scheelite-type NdAsO₄, start: r²SCAN by G0W0 from r2SCAN (remark: 4f levels left out) → lowest direct Eg^QP (G0W0 from r2SCAN) 7.13 eV, direct QP gap minus fundamental QP gap (G_0W_0 from r2SCAN) 0.00 eV
tetragonal GeS2 [I-42d], start: r²SCAN by G0W0 from r2SCAN → lowest direct Eg^QP (G0W0 from r2SCAN) 4.27 eV, direct QP gap minus fundamental QP gap (G_0W_0 from r2SCAN) 0.18 eV
NaNd₅Se₈ [#82] by G0W0 from r2SCAN (remark: 4f levels left out) → lowest direct Eg^QP (G0W0 from r2SCAN) 2.81 eV, direct QP gap minus fundamental QP gap (G_0W_0 from r2SCAN) 0.00 eV
InTa₇O₁₉ [#188], start: r²SCAN by G0W0 from r2SCAN → lowest direct Eg^QP (G0W0 from r2SCAN) 3.94 eV, direct QP gap minus fundamental QP gap (G_0W_0 from r2SCAN) 0.00 eV